Calculated properties

hybrid DFT (HSE06) run on Ag2ZnIn in I-4m2 finished: computed bandgap = 0.00 eV
evGW@r2SCAN run on AgHg2ScSe3S in Cm, on the lattice of AgHg2GaSe3S finished: computed bandgap = 1.84 eV
hybrid DFT (HSE06) run on MgPb5ZnTe7 in R3m finished: computed bandgap = 1.01 eV
DFT (LDA) run on ZrTiBSe in R3m finished: computed bandgap = 0.00 eV